crystal  space group  functional  result
InB3N4  P-43m  PBE  shear modulus (Hill average) 141.6 GPa; Young's modulus (Hill average) 359.9 GPa; elastic constant C11 438.7 GPa; elastic constant C12 172.9 GPa; elastic constant C44 147.8 GPa
SrBaO2  P4/mmm  PBEsol  shear modulus (Hill average) 46.00 GPa; Young's modulus (Hill average) 116.8 GPa; highest zone-centre vibration of the computed cell 273.7 cm⁻¹; Poisson's ratio (Hill average) 0.269; longitudinal speed of sound in a polycrystal 5.082 km/s; transverse speed of sound in a polycrystal 2.857 km/s
TaZrCN  P4/mmm  PET-OMAD-S (machine-learned potential)  shear modulus (Hill average) 140.4 GPa; Young's modulus (Hill average) 358.9 GPa; elastic constant C11 466.7 GPa; elastic constant C12 251.8 GPa; elastic constant C13 109.7 GPa; elastic constant C33 554.3 GPa
PdS  P4_2/mmc  PBEsol  shear modulus (Hill average) 20.24 GPa; Young's modulus (Hill average) 57.36 GPa; elastic constant C11 155.8 GPa; elastic constant C12 56.02 GPa; elastic constant C13 112.9 GPa; elastic constant C33 248.7 GPa